{"formula": "amorphous Ga2O3", "case": "reaction Ga-O + HF → Ga-F + H-O of one molecule with one Ga-O bond, at one 1.78 Å bond picked for a low product, with the attacked Ga bonded to 4 O, and the leaving O to 2 Ga at an angle of 140° to the bond", "xc": "r2SCAN+rVV10", "remark": "this method missed its lab check on reaction energies; a learned potential made the glass; other bonds change too; the search is unsure in glasses with a metal; the molecule falls apart with no barrier; the attacked bond doesn't fully break", "free energy of reaction (each gas at 1 bar, 25 °C) [eV]": -1.34, "free energy of reaction (each gas at 1 bar, 400 °C) [eV]": -0.75, "free energy of reaction (each gas at 1 bar, 900 °C) [eV]": 0.02}
{"formula": "non-crystalline Zr₂Al₂O₇", "case": "reaction Al-O + HCl → Al-Cl + H-O of one molecule with one Al-O bond, for one 1.78 Å Al–O bond chosen for a low-energy transition state, attacked Al bonded to 4 O, leaving O bonded to 1 Al and 2 Zr at 93° and 104° to that bond", "xc": "r2SCAN+rVV10", "remark": "this method missed its lab check on reaction energies; a learned potential made the glass; other bonds change too; the search is unsure in glasses with a metal; the molecule falls apart with no barrier; the attacked bond doesn't fully break", "free energy of reaction (each gas at 1 bar, 25 °C) [eV]": 0.52, "free energy of reaction (each gas at 1 bar, 400 °C) [eV]": 1.14, "free energy of reaction (each gas at 1 bar, 900 °C) [eV]": 1.96}